formula, space group, system, functional, remark, result
bixbyite In2O3, Ia-3, "B on In's site, C2-symmetric In site, neutral, B relaxed off the site, like an interstitial beside a vacancy, 1e20 defects/cm³", HSE06 (partly with r2SCAN force constants) + T-matrix and Boltzmann transport, the same calculation in r2SCAN missed its lab check, mean phonon scattering rate at 0.5 THz due solely to defect-induced IFC changes 0.19 ns⁻¹; mean phonon scattering rate at 1 THz due solely to defect-induced IFC changes 3.8 ns⁻¹; mean phonon scattering rate at 1.5 THz due solely to defect-induced IFC changes 38 ns⁻¹; mean phonon scattering rate at 2 THz due solely to defect-induced IFC changes 120 ns⁻¹; mean phonon scattering rate at 3 THz due solely to defect-induced IFC changes 140 ns⁻¹; mean phonon scattering rate at 4 THz due solely to defect-induced IFC changes 130 ns⁻¹
zinc-blende InAs, F-43m, "B on As's site, charge -2, no free-carrier scattering, 1e20 defects/cm³", r2SCAN + T-matrix and Boltzmann transport, this method missed its lab check on dopants that give free carriers; the defect's scattering is probably a little low; the host's gap nearly or wholly closes in this functional, mean phonon scattering rate at 0.5 THz due solely to defect-induced IFC changes 0.028 ns⁻¹; mean phonon scattering rate at 1 THz due solely to defect-induced IFC changes 0.93 ns⁻¹; mean phonon scattering rate at 1.5 THz due solely to defect-induced IFC changes 21 ns⁻¹; mean phonon scattering rate at 2 THz due solely to defect-induced IFC changes 53 ns⁻¹
zinc-blende gallium arsenide, F-43m, "Re substitutional on Ga, uncharged defects, concentration 1×10^20 cm^-3", PBEsol (partly with r2SCAN force constants) + T-matrix and Boltzmann transport, "the same calculation in r2SCAN missed its lab check; from a small supercell, whose images affect the defect strongly", mean phonon scattering rate at 0.5 THz due solely to defect-induced IFC changes 0.0050 ns⁻¹; mean phonon scattering rate at 1 THz due solely to defect-induced IFC changes 0.14 ns⁻¹; mean phonon scattering rate at 1.5 THz due solely to defect-induced IFC changes 3.1 ns⁻¹; mean phonon scattering rate at 2 THz due solely to defect-induced IFC changes 21 ns⁻¹; mean phonon scattering rate at 3 THz due solely to defect-induced IFC changes 17 ns⁻¹; mean phonon scattering rate at 4 THz due solely to defect-induced IFC changes 4.2 ns⁻¹
zinc-blende GeSi, -, "Fe substitutional on Ge, ordered structure, charge state -1, 1 unpaired electron, free-carrier scattering neglected, defect concentration 1 × 10²⁰ cm⁻³", r2SCAN + T-matrix and Boltzmann transport, "this method missed its lab check on dopants that give free carriers; leaves out scattering by the defect's spin or reorientation; rough, as its electronic state depends on the k-points; the real, disordered material conducts heat much less well", mean phonon scattering rate at 0.5 THz due solely to defect-induced IFC changes 1.1 ns⁻¹; mean phonon scattering rate at 1 THz due solely to defect-induced IFC changes 83 ns⁻¹; mean phonon scattering rate at 1.5 THz due solely to defect-induced IFC changes 260 ns⁻¹; mean phonon scattering rate at 2 THz due solely to defect-induced IFC changes 62 ns⁻¹; mean phonon scattering rate at 3 THz due solely to defect-induced IFC changes 56 ns⁻¹; mean phonon scattering rate at 4 THz due solely to defect-induced IFC changes 58 ns⁻¹
zinc-blende boron phosphide, -, "Ta substitutional on B, neutral charge state, spin moment 2 μB, defect density 1×10²⁰ cm⁻³", PBEsol (partly with r2SCAN force constants) + T-matrix and Boltzmann transport, "the same calculation in r2SCAN missed its lab check; leaves out scattering by the defect's spin or reorientation; from a small supercell, whose images affect the defect strongly", mean phonon scattering rate at 1.5 THz due solely to defect-induced IFC changes 0.27 ns⁻¹; mean phonon scattering rate at 2 THz due solely to defect-induced IFC changes 0.90 ns⁻¹; mean phonon scattering rate at 3 THz due solely to defect-induced IFC changes 5.6 ns⁻¹; mean phonon scattering rate at 4 THz due solely to defect-induced IFC changes 34 ns⁻¹; mean phonon scattering rate at 6 THz due solely to defect-induced IFC changes 220 ns⁻¹; mean phonon scattering rate at 8 THz due solely to defect-induced IFC changes 180 ns⁻¹
diamond-cubic Ge, Fd-3m, "H on Ge's site, charge -3, H relaxed off the site, like an interstitial beside a vacancy, no free-carrier scattering, 1e20 defects/cm³", r2SCAN + T-matrix and Boltzmann transport, "this method missed its lab check on dopants that give free carriers; rough, as its electronic state depends on the k-points; rough, as an atom is too loosely held to be harmonic; sensitive to a small gap between the defect's levels", mean phonon scattering rate at 0.5 THz due solely to defect-induced IFC changes 0.70 ns⁻¹; mean phonon scattering rate at 1 THz due solely to defect-induced IFC changes 13 ns⁻¹; mean phonon scattering rate at 1.5 THz due solely to defect-induced IFC changes 44 ns⁻¹; mean phonon scattering rate at 2 THz due solely to defect-induced IFC changes 120 ns⁻¹; mean phonon scattering rate at 3 THz due solely to defect-induced IFC changes 84 ns⁻¹; mean phonon scattering rate at 4 THz due solely to defect-induced IFC changes 140 ns⁻¹
3C-SiC, F-43m, "Bi on Si's site, charge +1, no free-carrier scattering, 1e20 defects/cm³", r2SCAN + T-matrix and Boltzmann transport, this method missed its lab check on dopants that give free carriers; the defect's scattering is probably a little low, mean phonon scattering rate at 2 THz due solely to defect-induced IFC changes 0.030 ns⁻¹; mean phonon scattering rate at 3 THz due solely to defect-induced IFC changes 0.21 ns⁻¹; mean phonon scattering rate at 4 THz due solely to defect-induced IFC changes 0.97 ns⁻¹; mean phonon scattering rate at 6 THz due solely to defect-induced IFC changes 12 ns⁻¹; mean phonon scattering rate at 8 THz due solely to defect-induced IFC changes 83 ns⁻¹; mean phonon scattering rate at 12 THz due solely to defect-induced IFC changes 31 ns⁻¹
rutile SnO2, P42/mnm, "interstitial H, charge +1, no free-carrier scattering, 1e20 defects/cm³", PBEsol (partly with r2SCAN force constants) + T-matrix and Boltzmann transport, the same calculation in r2SCAN missed its lab check on dopants that give free carriers; the defect's scattering is probably a little low, mean phonon scattering rate at 1.5 THz due solely to defect-induced IFC changes 0.40 ns⁻¹; mean phonon scattering rate at 2 THz due solely to defect-induced IFC changes 1.7 ns⁻¹; mean phonon scattering rate at 3 THz due solely to defect-induced IFC changes 20 ns⁻¹; mean phonon scattering rate at 4 THz due solely to defect-induced IFC changes 25 ns⁻¹; mean phonon scattering rate at 6 THz due solely to defect-induced IFC changes 34 ns⁻¹; mean phonon scattering rate at 8 THz due solely to defect-induced IFC changes 37 ns⁻¹
C, Fd-3m, "S on C's site, charge +1, 1 unpaired electron, no free-carrier scattering, 1e20 defects/cm³", PBEsol (partly with r2SCAN force constants) + T-matrix and Boltzmann transport, "the same calculation in r2SCAN missed its lab check on dopants that give free carriers; leaves out scattering by the defect's spin or reorientation; from a small supercell, whose images affect the defect strongly; the force constants are rough", mean phonon scattering rate at 4 THz due solely to defect-induced IFC changes 1.3 ns⁻¹; mean phonon scattering rate at 6 THz due solely to defect-induced IFC changes 8.2 ns⁻¹; mean phonon scattering rate at 8 THz due solely to defect-induced IFC changes 41 ns⁻¹; mean phonon scattering rate at 12 THz due solely to defect-induced IFC changes 260 ns⁻¹; mean phonon scattering rate at 16 THz due solely to defect-induced IFC changes 140 ns⁻¹; mean phonon scattering rate at 24 THz due solely to defect-induced IFC changes 77 ns⁻¹
α-aluminum oxide, -, "P substitutional on O, charge -1, defect conc. 1E20 cm-3, w/o free-carrier scattering", HSE06 (partly with r2SCAN force constants) + T-matrix and Boltzmann transport, the same calculation in r2SCAN missed its lab check on dopants that give free carriers; the defect's scattering is probably a little low, mean phonon scattering rate at 2 THz due solely to defect-induced IFC changes 1.5 ns⁻¹; mean phonon scattering rate at 3 THz due solely to defect-induced IFC changes 8.6 ns⁻¹; mean phonon scattering rate at 4 THz due solely to defect-induced IFC changes 38 ns⁻¹; mean phonon scattering rate at 6 THz due solely to defect-induced IFC changes 240 ns⁻¹; mean phonon scattering rate at 8 THz due solely to defect-induced IFC changes 210 ns⁻¹; mean phonon scattering rate at 12 THz due solely to defect-induced IFC changes 230 ns⁻¹
zinc-blende aluminum phosphide, -, "H substitutional on P, zero net charge, vacancy-interstitial-type complex with hydrogen off-center, concentration 1x10^20 cm^-3", PBEsol (partly with r2SCAN force constants) + T-matrix and Boltzmann transport, the same calculation in r2SCAN missed its lab check, mean phonon scattering rate at 1 THz due solely to defect-induced IFC changes 1.1 ns⁻¹; mean phonon scattering rate at 1.5 THz due solely to defect-induced IFC changes 14 ns⁻¹; mean phonon scattering rate at 2 THz due solely to defect-induced IFC changes 190 ns⁻¹; mean phonon scattering rate at 3 THz due solely to defect-induced IFC changes 100 ns⁻¹; mean phonon scattering rate at 4 THz due solely to defect-induced IFC changes 93 ns⁻¹; mean phonon scattering rate at 6 THz due solely to defect-induced IFC changes 110 ns⁻¹
rock-salt magnesium oxide, -, "B substitutional on Mg, charge state 0, 1 unpaired spin, B displaced from the lattice site, defect density 1e20 cm⁻³", r2SCAN + T-matrix and Boltzmann transport, this method missed its lab check; leaves out scattering by the defect's spin or reorientation, mean phonon scattering rate at 2 THz due solely to defect-induced IFC changes 0.50 ns⁻¹; mean phonon scattering rate at 3 THz due solely to defect-induced IFC changes 2.8 ns⁻¹; mean phonon scattering rate at 4 THz due solely to defect-induced IFC changes 11 ns⁻¹; mean phonon scattering rate at 6 THz due solely to defect-induced IFC changes 160 ns⁻¹; mean phonon scattering rate at 8 THz due solely to defect-induced IFC changes 150 ns⁻¹; mean phonon scattering rate at 12 THz due solely to defect-induced IFC changes 190 ns⁻¹